Calculated properties

When an atomically thin sheet of Mn1 O8 Pt3 (space group R-3m, rhombohedral) (thickness 1 layer) is calculated with LDA (remark: not the ground state), the maximum atom-resolved spin moment is 2.524 μ_B.

When a mercury-on-zinc substitution (site 2 of 3) in As3 Cd1 Cs1 Zn3 (space group Pmm2, orthorhombic) (1 of 12 replaced) is calculated with PET-OMat-S+D3(BJ) (machine-learned potential), the ΔE<sub>sub</sub> is 0.7 eV.

We ran PBEsol on a neutral vacant yttrium site (site 1 of 2) in S2 Sb1 Te3 Y6 (space group C2/m, monoclinic) (36-atom simulation cell) and found that its electronic DOS in a window of about ±0.4 eV centered on the Fermi energy is 0.387 states/eV per atom.

When Cu substituting for Ni in V7Ni (space group Im-3m) (1 in 4) is calculated with BEEF-vdW, the ΔE<sub>sub</sub> is 0.8 eV.

We ran PBEsol on Al1 C2 Mn4 Sn1 (space group P-6m2, hexagonal) (remark: not the ground state) and found that its magnetization M is 0.9 μB/atom.

We ran r2SCAN+D3(BJ)-ATM on a zinc-on-aluminum substitution in Al2 Cu1 Zr1 (space group P4/mmm, tetragonal) (1 of 16 replaced) and found that its electronic DOS in a window of about ±0.4 eV centered on the Fermi energy is 0.399 states/eV per atom.

We ran PBEsol on a platinum-on-nickel substitution (next to 12 Ni) in Ni7 Sn1 (space group Fm-3m, cubic) (1 of 28 replaced) and found that its electronic DOS in a window of about ±0.4 eV centered on the Fermi energy is 1.351 states/eV per atom, its degree of spin polarisation around E<sub>F</sub> is -33.32 % and its maximum atom-resolved spin moment is 0.585 μ_B.

We ran SevenNet-0 (machine-learned potential) on Ge3 O1 Se5 (space group P1, triclinic) and found that its volume per atom is 27 Å³ per atom.